Simulation summary

| Crystal | Symmetry | Theory | Result |
|---|---|---|---|
| monoclinic Ir1 S6 Ta2 | C2/m | r2SCAN+rVV10 | nearest neighbours (Ir–S) 2.32 Å; nearest neighbours (Ta–S) 2.47 Å |
| tetragonal Ce1 Cu2 La3 O8 | P4mm | r2SCAN+U | magnetisation 0.021 T; spin polarisation at Fermi level 68 % |
| La2CoPd3Ge4 | P4mm | DFT-r2SCAN | interband ε2 (0.5 eV) 97; interband ε2 (0.75 eV) 39; interband ε2 (1 eV) 33; interband ε2 (1.25 eV) 21; interband ε2 (1.5 eV) 14; interband ε2 (2 eV) 11 |
| YMgCuGa | F-43m | DFT-r2SCAN | colour CIELAB (L*) 74; colour CIELAB (a*) 3; colour CIELAB (b*) -7; colour CIELAB (C*) 8 |
| triclinic C13H9Cl2N5O2S | P-1 | DFT-r2SCAN | r2SCAN gap without the coupling 3.70 eV |
| Mg2InAlF8 | C2/m | DFT-r2SCAN | volume 14 Å³/atom |
| orthorhombic Mo1 Sc1 | Imma | DFT-r2SCAN | mean interband ε2 from 800 to 2500 nm 27 |
| monoclinic Ga1 Sn4 | C2/m | DFT-r2SCAN | reflectance (450 nm) 86 %; reflectance (550 nm) 87 %; reflectance (633 nm) 87 %; reflectance (650 nm) 87 % |